Hf1 Na2 O6 Te1 (R-3, rhombohedral)
functional: PBEsol
formation energy: -2.11 eV/atom

Cl1 N3 Sr1 (P2_1/m, monoclinic)
functional: r²SCAN
remark: without LO-TO splitting
highest Γ-point phonon frequency: 2164 cm-1

NaLaYAg (P4mm)
functional: WC
remark: doubtful
average band velocity magnitude at E_F: 2.598 10⁵ m/s

Ag2 Hg1 S2 Se1 Te1 Zr1 (P1, triclinic)
functional: MACE-MPA-0 (machine-learned potential)
formation energy: -0.47 eV/atom

orthorhombic copper germanium selenide, +1% biaxial strain in the (010) plane
functional: TM
DOS near E_F (about ±0.2 eV): 0.155 states/eV per atom

Se6 Ta2 Zn1 (P4_2/mnm, tetragonal)
functional: OFR2
remark: doubtful: it includes the strain energy of another functional's geometry
formation energy: -0.57 eV/atom

Fe5 W3 (P4/mmm, tetragonal), at 3 GPa
functional: r²SCAN
calculated VBM–CBM gap: 0.00 eV

Sc2Te3 (R-3c)
functional: r²SCAN
directionally averaged hole effective mass (harmonic mean): 0.188 mₑ

Mo1 Ni5 (P-1, triclinic)
functional: MACE-MPA-0 (machine-learned potential)
average volume per atom: 11.6 Å^3/atom

Hf1 Si1 Ta1 (Ima2, orthorhombic)
functional: r²SCAN
resistivity ρ at 300 K: 28.4 μΩ-cm

H6 Pd1 Sr1 (R-3m, rhombohedral)
functional: MACE-MPA-0 (machine-learned potential)
remark: without LO-TO splitting
highest Γ-point phonon frequency: 1915 cm-1

Cd4 Mg1 S2 Te3 (Cm, monoclinic)
functional: r²SCAN
remark: doubtful
static dielectric constant κ: 9.7